{"compound": "LaNbSi3", "space_group": "P63/mmc", "system": "(11-20) surface, 6.2 Å film", "method": "DFT-PBEsol", "density of states within about 0.2 eV of the Fermi level [states/eV per atom]": 0.610}
{"compound": "Ru2NiCuAl4", "space_group": "I4mm, tetragonal", "method": "DFT-PBEsol", "density of states within about 0.2 eV of the Fermi level [states/eV per atom]": 0.367, "shear modulus (Hill average) [GPa]": 87.34, "Young's modulus (Hill average) [GPa]": 226.3, "elastic constant C11 [GPa]": 305.7, "elastic constant C12 [GPa]": 95.57, "elastic constant C13 [GPa]": 160.2}
{"compound": "Co3PtPd2", "space_group": "C2/m", "system": "(100) surface, 21.9 Å film", "method": "DFT (r2SCAN)", "density of states within about 0.2 eV of the Fermi level [states/eV per atom]": 0.883, "spin polarisation near the Fermi level [%]": -70.50, "largest spin moment on one atom [μB]": 2.201}
{"compound": "RhCo4", "space_group": "I4/mmm, tetragonal", "method": "hybrid DFT (HSE06)", "density of states within about 0.2 eV of the Fermi level [states/eV per atom]": 0.420, "spin polarisation near the Fermi level [%]": -44.41, "largest spin moment on one atom [μB]": 2.120}
{"compound": "Y5Zn", "space_group": "P4/mmm, tetragonal", "system": "(110) facet, film thickness 10.0 Å", "method": "vdW-DF-C09", "density of states within about 0.2 eV of the Fermi level [states/eV per atom]": 1.512}
{"compound": "SrCo2Ga2", "space_group": "P4/nmm", "system": "(100) surface, 8.3 Å film", "method": "optB88-vdW", "density of states within about 0.2 eV of the Fermi level [states/eV per atom]": 0.826, "spin polarisation near the Fermi level [%]": -41.49, "largest spin moment on one atom [μB]": 1.094}
{"compound": "SrCuAsF", "space_group": "P4/nmm", "system": "(101) surface, 11.0 Å film", "method": "MS1", "density of states within about 0.2 eV of the Fermi level [states/eV per atom]": 0.387}
{"compound": "Zr3C2N", "system": "(10-10) film, film thickness ~8 Å, {211}-oriented with respect to the parent cubic axes, B in place of the outermost C", "method": "hybrid DFT (HSE06)", "density of states within about 0.2 eV of the Fermi level [states/eV per atom]": 0.407}